Calculated properties

We ran r2SCAN-D4//ωB97X-D3(BJ) on the product complex of the gas-phase ligand exchange GeCl2(CH3)2 + Al(CH3)3 → GeCl(CH3)3 + Al(CH3)2Cl (singlet) (remark: not checked against measurements) and found that its enthalpy at 298 K relative to the separated reactants is -140.1 kJ/mol.
When a C vacancy with added H near the interface of nitrided SiO2 on the polar faces of 4H-SiC (3.8 Å into the 4H-SiC from interface 1, the Si face, (0001), of 4H-SiC against nitrided SiO2) is calculated with HISS (remark: one site in one model; not checked against measurements), the binding energy (positive if bound) relative to a free H atom (charge +2 before and after) is 1.82 eV, the binding energy (positive if bound) relative to a free H atom (charge +1 before and after) is 2.60 eV, the binding energy (positive if bound) relative to a free H atom (charge 0 before and after) is 2.35 eV, the binding energy (positive if bound) relative to a free H atom (Fermi level at the VBM of 4H-SiC) is 2.88 eV and the binding energy (positive if bound) relative to a free H atom (Fermi level at mid-gap of 4H-SiC) is 2.60 eV.
When the H_i–Sn_Ge complex in alpha-Ge (at the measured lattice, charge 0, spin 1/2, about C3v symmetry, nucleus: Ge with 3 Ge at 2.43 to 2.45 Å and 1 Sn at 2.60 Å, 2.6 Å from the atom with the most spin, mean of 3 alike) is calculated with HSE06 (remark: this charge is never the stable one; sensitive to the k-mesh), the net spin on the atom (in its Voronoi cell) is 0.033 electrons, the net s spin on the atom (in its PAW sphere) is 0.002 electrons, the net p spin on the atom (in its PAW sphere) is 0.013 electrons and the net d spin on the atom (in its PAW sphere) is 0.002 electrons.
When gaseous MnCp(CO) (name: carbonyl(cyclopentadienyl)manganese) is calculated with ωB97M-V//ωB97X-D3(BJ) (remark: not checked against measurements; spin-contaminated), the adiabatic electron affinity is 0.50 eV.
We ran binary-encounter-Bethe (BEB) theory on G0W0 levels//ωB97X-D3(BJ) on gaseous PMe2(NEt2) (name: (diethylamino)dimethylphosphine) (remark: not checked against measurements) and found that its total electron-impact ionization cross section at 70 eV is 24.9 Å², its total electron-impact ionization cross section at 100 eV is 23.9 Å², its total electron-impact ionization cross section at 200 eV is 18.6 Å², its total electron-impact ionization cross section at 500 eV is 10.7 Å² and its total electron-impact ionization cross section at 1000 eV is 6.47 Å².
When the band of the skeletal bend at C bonded to O, two Ru and W (mixed with the Ru-O stretch of O bonded to C and Ru; one mode per cell) at the reacting site after the step W(CO)5* → W(CO)4* + CO* (earlier: W(CO)6 dissociates at its bond to CO) on Ru(0001) (clean) (1.0 nm² cell) is calculated with rev-vdW-DF2 (remark: such values missed their lab check in r2SCAN+rVV10; the product may have lower forms), the harmonic wavenumber is 304 cm-1.
We ran rev-vdW-DF2 on an adlayer of Me-amd on Al/Cu-terminated η2-CuAl(001) (axes b < c < a) (1.48 nm² cell, Me-amd: N,N'-dimethylacetamidinate) (remark: not checked against measurements; the surface itself rearranges; at best metastable in rev-vdW-DF2; a forced packing, past saturation; may be far too high, as forms that rebuild the surface were set aside) and found that its mean formation energy per adsorbate (4.7 per nm², against CH4(g), NH3(g) and H2(g)) is 3.99 eV.
When N on O's site in rutile GeO2 (P42/mnm) (net spin 0 μB at charge +5 and 1 μB at charge +4, in a metastable form at charge +5) is calculated with HISS + one-dimensional multiphonon theory with HSE06 coupling (remark: it has rearranged away from the named sites; the same atoms are lower as another defect; an unsure charge correction; from an extrapolated curve; other routes probably dominate; such values missed their lab check badly, and real capture can be far faster), the direct multiphonon capture cross-section at 300 K (electron capture at charge +5) is 1.9e-24 cm².
When a Ga atom (with a share of the trapped electrons; neighbours O at 1.89, 1.89 and 1.91 Å; nearest metal Ga at 2.38 Å; 1.74 Å from the defect) at an O vacancy holding one H (charge -1; as H on metal; the missing O was bonded to 2 Ga and 1 Zn; nearest metals Ga at 1.5 Å, Ga at 1.7 Å, Zn at 2.3 Å, Ga at 3.2 Å and Ga at 3.3 Å) in amorphous In-Ga-Zn oxide (In:Ga:Zn = 1:3:2) is calculated with r²SCAN (remark: such values missed their lab check; a learned potential made the glass; metals trap two of the electrons, and in HSE06 such forms are almost never as stable as charge +1), the quadrupole coupling C_Q of ⁷¹Ga is -24.4 MHz and the field-gradient asymmetry η is 0.23.
When an O atom (bonded to 2 Ga and 1 Zn; 3.29 Å from the defect) at interstitial H (charge -1; as H on metal; nearest metals Zn at 1.6 Å, Zn at 2.0 Å, Zn at 2.7 Å, Zn at 2.9 Å and Zn at 3.0 Å) in amorphous GaZnO_x (Ga/Zn = 1/2) is calculated with HSE06 on r2SCAN geometries (remark: such values missed their lab check; a learned potential made the glass; usually not the lowest form at this charge; includes a lasting rearrangement of the glass), the quadrupole coupling C_Q of ¹⁷O is 4.19 MHz.
We ran ωB97M-V/C-PCM//B3LYP-D4 on H3PO4-assisted hydrolysis of the Si–O bond in the SiO2 cluster model SiF3-OSiF3 in aqueous solution (3 further explicit waters, etchant at 1 mol/L, an alternative to the lowest path found, associative path) (remark: this method missed its lab check; rough, as a constrained structure stands in for a saddle; the vibrations don't confirm a saddle) and found that its Gibbs energy barrier at 25 °C (largest rise from the reactants or any minimum reached first) is 37.9 kJ/mol.
We ran LDA on r2SCAN+rVV10 geometries on an unsupported (101) nanosheet comprising 8 cationic layers of orthorhombic Pca21-ZrO2 (polar axis c, with 1 × (NH2⁻ added on the positive face and H⁺ added on the negative face) per 37 Å² cell) (remark: not checked against measurements; the bare film is only metastable) and found that its energy change from the bare film (per pair of charges put on the faces, taking up NH3, negative if favorable) is -2.667 eV.